{"compound": "tetragonal MoCu4 (110)", "space_group": "I4/mmm", "system": "3.6 Å film", "method": "GGA-PBEsol", "surface energy [J/m²]": 2.01}